Simulation summary

L12 Cu$_3$Au / OFR2 / D(E) averaged from about 0.4 eV below to about 0.4 eV above E$_F$ 0.285 states/eV per atom
SnGaAg$_{14}$ (Amm2), neutral silver vacancy (site 2 of 7), cell size N$_{atoms}$ = 32 / r²SCAN / D(E) averaged from about 0.4 eV below to about 0.4 eV above E$_F$ 0.289 states/eV per atom
Pt$_2$Si$_3$ (P6$_3$/mmc) / GGA-PBEsol / D(E) averaged from about 0.4 eV below to about 0.4 eV above E$_F$ 0.284 states/eV per atom
Sr2Zn4Ga3Ge (C222), In substituting for Ga (4-fold site), 1 in 9 / r²SCAN / D(E) averaged from about 0.4 eV below to about 0.4 eV above E$_F$ 0.335 states/eV per atom